| formula | symmetry | system | method | remark | result |
|---|---|---|---|---|---|
| NiAs-type TiSe | P63/mmc | Hf substituting for Ti, 1 in 18 | BEEF-vdW | doubtful: it includes the strain energy of another functional's geometry | substitution energy 0.17 eV |
| Ag1 Al1 Ba1 Ge2 | I$\bar{4}$m2, no. 119 | neutral Ge-on-Al antisite defect (Ge$_{\mathrm{Al}}$), 25-atom cell, from the pure elements | r2SCAN | - | formation energy 0.56 eV |
| Al3GaSb4 | P-43m | - | LDA | - | empirically estimated Vickers hardness 4.956 GPa; polycrystalline longitudinal elastic wave velocity v$_{l}$ 4.626 km s⁻¹; speed of sound (shear waves, polycrystal) 2.646 km s⁻¹; Debye temperature from elastic constants 287.4 K |
| Cu8Sb | - | (110) film, about 11 Å thick, with Mn for the outermost Cu | PBEsol | - | WF 4.29 eV |
| C1 N5 V2 W4 | P3m1, no. 156 | - | LDA | doubtful: it includes the strain energy of another functional's geometry | ΔH$_{f}$ -0.81 eV/atom |
| Co1 Fe1 In2 Ti4 | P$\bar{1}$, no. 2 | - | BEEF-vdW | doubtful: it includes the strain energy of another functional's geometry | ΔH$_{f}$ -0.20 eV/atom |
| Bi1 Ga1 Hf2 Pt2 | I$\bar{4}$2d, no. 122 | (110) surface, 4.5 Å film | WC | - | calculated band gap 0.00 eV |
| Al2 Ga3 In1 P6 | C2, no. 5 | (100) surface, 5.9 Å film | HSE06 | - | calculated band gap 1.18 eV |